Calculated properties

* cristobalite-like GeSe₂ in I4̄2d, F_Se: HSE (remark: a charge may not be stable; this method missed its lab check) lowest stable charge -3 e
* cubic diamond (C), Be_C, charge 0, spin 1, about Cs symmetry, nucleus: C with 3 C at 1.50 to 1.51 Å and 1 Be at 1.74 Å, with the most spin, mean of 2 alike: HSE isotropic ¹³C hyperfine coupling a 38.6 MHz, axial ¹³C hyperfine coupling b (A∥ = a + 2b) 22.2 MHz, net spin on the atom (in its Voronoi cell) 0.361 electrons, net s spin on the atom (in its PAW sphere) 0.018 electrons, net p spin on the atom (in its PAW sphere) 0.241 electrons
* gas-phase reaction Rh(C5Me5)(CO)2 → Rh(CO)2 + C5Me5: a collision-limit estimate on ωB97M-V//PBE0-D3(BJ) (remark: not checked against measurements; unsure, as CCSD(T) disagrees) log10 of an upper bound on the high-pressure rate constant in s⁻¹ (200 °C) -18.9, log10 of an upper bound on the high-pressure rate constant in s⁻¹ (300 °C) -12.1, log10 of an upper bound on the high-pressure rate constant in s⁻¹ (400 °C) -7.3
* free-standing 2H-WS₂ monolayer with Lu at the W site: r2SCAN+rVV10 (remark: such values missed their lab check) transition level above valence band (-1/-2) 1.95 eV, transition level below conduction band (-1/-2) 0.03 eV, transition level relative to the vacuum level (-1/-2) -4.01 eV
* a shorted capacitor of tetragonal (P4mm) PbZr0.5Ti0.5O3 (001) between Ag(001) electrodes, 16 cation planes thick, ending in (Zr,Ti)O2 below and PbO above, ordered alloy, fcc Ag strained to fit the film, single domain, at the bottom electrode: PBEsol with a finer k-mesh on r2SCAN+rVV10 geometries (remark: the same calculation in r2SCAN+rVV10 missed its lab check; sensitive to the k-mesh; an interface reacted; a band edge may be pinned at the Fermi level; includes any change in the interface's bonding) change in the electron barrier on polarization switching (pointing away from the electrode minus toward it) 1.53 eV
* In on Si's site with added H near the interface of pseudomorphic Si0.75Ge0.25 on Si(001), 3.4 Å into the Si0.75Ge0.25 from interface 1: HSE (remark: one site in one model; not checked against measurements) binding energy (positive if bound) relative to interstitial H 8.3 Å into the Si0.75Ge0.25 (Fermi level at the VBM of Si0.75Ge0.25) 1.01 eV, binding energy (positive if bound) relative to interstitial H 8.3 Å into the Si0.75Ge0.25 (Fermi level at mid-gap of Si0.75Ge0.25) 1.01 eV, binding energy (positive if bound) relative to interstitial H 8.3 Å into the Si0.75Ge0.25 (Fermi level at the CBM of Si0.75Ge0.25) 0.11 eV
* Ga₂O₃ in non-crystalline form, reaction Ga-O + HBr → Ga-Br + H-O of one molecule with one Ga-O bond, a single typical 1.84 Å bond between the attacked Ga (bound to 4 O) and the leaving O (bound to 3 Ga, angles to the bond 114° and 114°): PBE0-D3(BJ) on r2SCAN+rVV10 geometries (remark: the same calculation in r2SCAN+rVV10 missed its lab check on reaction energies; a learned potential made the glass; other bonds change too; the search is unsure in glasses with a metal; the molecule falls apart with no barrier; the attacked bond doesn't fully break; includes a lasting rearrangement of the glass) reaction energy (from the free gas and the empty glass, negative if favourable) 1.24 eV
* amorphous Ga-Zn oxide (Ga:Zn = 5:1), O atom (neighbours Ga at 1.82 Å (which has 4 O), Ga at 1.83 Å (4 O), Zn at 2.11 Å (5 O); 2.65 Å from the defect) at an O vacancy (charge +2; the missing O was bonded to 3 Ga; nearest metals Ga at 2.3 Å, Ga at 2.3 Å, Ga at 2.6 Å, Ga at 2.8 Å and Ga at 3.5 Å), 1 eV broadening, energy scale calibrated to ZnO's measured peak: r2SCAN with half a core hole (remark: such values missed their lab check; a learned potential made the glass) onset of the O K-edge absorption (where the cross-section reaches 0.25 Mb) 532.37 eV, centroid of the O K-edge absorption (over 528 to 548 eV) 539.09 eV, peak energy of the O K-edge absorption (1st of 3 peaks) 535.5 eV, peak energy of the O K-edge absorption (2nd of 3 peaks) 537.2 eV, peak energy of the O K-edge absorption (3rd of 3 peaks) 541.8 eV
* rutile TiO₂, Hᵢ–Al_Ti complex, charge -1, spin 1/2, about C1 symmetry, nucleus: O with 3 Ti at 1.87 to 2.03 Å, 2.03 Å from the atom with the most spin, the lower in isotropic coupling's size of 2 such: PBEsol on HSE06 geometries isotropic ¹⁷O hyperfine coupling a 3.72 MHz, axial ¹⁷O hyperfine coupling b (A∥ = a + 2b) -1.75 MHz, net spin on the atom (in its Voronoi cell) 0.010 electrons
* CH₄ adsorbed on the Ir(100) surface: rev-vdW-DF2 (remark: this method missed its lab check on binding energies) harmonic free energy of adsorption at 10 Pa (200 °C) 0.65 eV, harmonic free energy of adsorption at 10 Pa (300 °C) 0.80 eV, harmonic free energy of adsorption at 10 Pa (400 °C) 0.95 eV
* KTaO3 in Pm-3m, cubic perovskite structure, in tension along [110], other stresses relaxed: r²SCAN (remark: not checked against measurements; run without spin, though a magnetic state lies lower at the highest stress; in r2SCAN an instability sets in before the peak) engineering tensile strain at the peak stress 37.5 %
* Ge(100)-(2×1), with one H on each dimer atom, etch step (*Ge)2(*GeH)GeBr + HF(g) → (*Ge)2GeBrF + *GeH2 (HF breaking the Ge-Ge dimer bond), 1.28 nm² cell: HSE06-D3(BJ)//r2SCAN+rVV10 with a ωB97M-V cluster correction (remark: not checked against measurements) adsorption energy before reaction (negative if bound) -0.30 eV, reaction energy (from the separated reactants to the product) -0.43 eV
* Zr–N bond scission by HF(aq) in the Zr(OH)₃-NHZr(OH)₃ cluster model of an oxidized Zr nitride surface, 3 added explicit waters, c(etchant) = 1 mol/L, via initial addition of the new group to the metal: PBE0-D3(BJ)/SMD//B3LYP-D4 (remark: this method missed its lab check; the change with temperature is unreliable; the metal has fewer neighbors than in many solids, so may react far more easily than its film; the metal may hold too few waters; ωB97M-V's barriers on metals are below measured ones; forms with a further bridge, which can be much lower, were left out) log10 of the Eyring rate per bond in s⁻¹ (80 °C, 1 mol/L of etchant) 5.5
* GaAs, V_Ga–S_As complex, charge 0, spin 1, about Cs symmetry, nucleus: Ga with 4 As at 2.46 to 2.48 Å, 4.5 Å from the atom with the most spin, mean of 2 alike: r2SCAN on HSE06 geometries (remark: the ground state is unsure; the isotropic part lacks core polarization; in a test radical the isotropic part was over 25% off the all-electron value) isotropic ⁶⁹Ga hyperfine coupling a 15.4 MHz, axial ⁶⁹Ga hyperfine coupling b (A∥ = a + 2b) 4.90 MHz
* hydroxylated α-Al₂O₃(0001) surface with 15.3 bridging OH groups per nm², Sb atom (in C4H12N2Sb; bonded to 2 N, and to O of the surface) of the adsorbed product of the step O-H* + Sb(NMe2)3 → O-Sb(NMe2)2* + HNMe2, θ = 0.73 nm⁻²: r2SCAN ΔSCF on r2SCAN+rVV10 geometries (remark: its lab check passed, but had no case like this; its calibration, in a metal, may not carry over; the product may have lower forms; less sure, as electrons probably drifted into a level that the hole pulls down) core-level Sb 3d5/2 binding energy (from the vacuum level of the adsorbate-free surface, calibrated to one measured line) 534.03 eV
* baddeleyite (ZrO₂), Cl_O–Al_Zr complex, energetically preferred configuration in each charge state: HSEsol (remark: not checked against measurements) relaxation volume (charge -1, Fermi level at the valence band top) 8.0 Å³, relaxation volume (charge -1, Fermi level at the conduction band bottom) 6.9 Å³
* AlN, P_N, M_tot = 1 μ_B at q = +1, M_tot = 0 μ_B at q = 0: HISS (remark: from an extrapolated curve; such barriers missed their lab check, and real ones can be far lower) classical capture barrier from the configuration-coordinate curves (hole capture at charge 0) 0.10 eV
* HfZrO₄ in Pc, Hᵢ–Y_Zr complex, spin state with total moment 1 μB for defect charge -1 and 0 μB for defect charge -2, metastable form of the defect at charge -1: DD-r2SCAN (remark: one charge is never the lowest (negative U)) transition level above valence band (-1/-2) 2.81 eV, transition level below conduction band (-1/-2) 3.52 eV
* SiO₂ (nitrided) on SiC (4H polytype, polar planes), Si atom (bonded to 4 O at 1.56 to 1.83 Å; 2.9 Å from the defect's centre; 3.4 Å into the amorphous SiO2 from the interface at the C face (000-1) of 4H-SiC) at an O vacancy (charge +2; 4.3 Å into the amorphous SiO2 from the interface at the C face (000-1) of 4H-SiC) in a stack: HSE06 ΔSCF (remark: atoms' shifts narrowly missed their lab check; one small model of the interface; atoms move off their sites; the frozen core made Si's shifts 12% too large in test molecules) core-level Si 2p binding-energy shift (relative to the same atom without the defect) 2.33 eV
* a-InZnO (In:Zn = 5:1), O atom (neighbours Zn at 2.02 Å (which has 5 O), In at 2.14 Å (6 O), In at 2.24 Å (5 O), In at 2.29 Å (5 O)), defect-free, melt-quenched sample 4: r2SCAN ΔSCF (remark: not checked against measurements; a learned potential made the glass) core-level O 1s binding-energy shift (relative to its element's mean in the defect-free film) 0.36 eV
* am-InGaZnO₄, O atom (of a hydroxyl; neighbours In at 2.21 Å (which has 6 O), In at 2.22 Å (6 O), Ga at 2.23 Å (5 O); H at 0.965 Å; 0.96 Å from the defect) at interstitial H (charge +1; as a hydroxyl; nearest metals Ga at 2.6 Å, In at 2.7 Å, In at 2.7 Å, Ga at 3.0 Å and Zn at 3.4 Å), 1 eV broadening, energies calibrated against the measured ZnO peak: r2SCAN with a full core hole (remark: such values missed their lab check; a learned potential made the glass; includes a lasting rearrangement of the glass) onset of the O K-edge absorption (where the cross-section reaches 0.25 Mb) 533.26 eV, centroid of the O K-edge absorption (over 528 to 548 eV) 539.52 eV, peak energy of the O K-edge absorption (1st of 3 peaks) 534.9 eV, peak energy of the O K-edge absorption (2nd of 3 peaks) 539.7 eV, peak energy of the O K-edge absorption (3rd of 3 peaks) 545.9 eV
* MoC in P6̄m2, vacancy-mediated Ga diffusion, substitutional on the Mo site, paired with V_Mo: PBEsol on r2SCAN geometries (remark: the same calculation in r2SCAN missed its lab check) activation energy of diffusion at a fixed vacancy concentration 2.42 eV
* a-InGaO (In:Ga = 2:1), O atom (bonded to 3 In and 1 Ga at 2.14 to 2.29 Å), defect-free, melt-quenched sample 3: HSE06 on r2SCAN geometries (remark: such values missed their lab check; a learned potential made the glass) quadrupole coupling C_Q of ¹⁷O 3.11 MHz
* amorphous In-Ga-Zn-O (In:Ga:Zn = 1:3:2), O atom (bonded to 1 In and 2 Ga; 2.86 Å from the defect) at interstitial H (charge -1; as a hydroxyl; nearest metals Ga at 2.4 Å, Ga at 2.7 Å, Ga at 2.7 Å, Zn at 2.7 Å and Zn at 2.7 Å): r²SCAN (remark: not checked against measurements; a learned potential made the glass; metals trap two of the electrons, and in HSE06 such forms are almost never as stable as charge +1; includes a lasting rearrangement of the glass; without the cell's charged background, about 0.2 eV higher per unit of positive charge; with the core hole its sign may differ) initial-state O 1s binding-energy shift (relative to its element's mean in the defect-free film) 0.23 eV, initial-state O 1s binding-energy shift (relative to the same atom without the defect) 0.03 eV